DFT results

* bare TiN(100), H2 adsorbed on a full inhibitor layer of pyridine (bound by pyridine → C5H4N* + ½ H2; 4.5 per nm²), 1.78 nm² cell: r2SCAN+rVV10 shortest H–Ti distance between the molecule and the surface (H in the molecule, Ti in the surface) 2.16 Å, sum of the Bader net atomic charges over the adsorbed molecule -0.03 e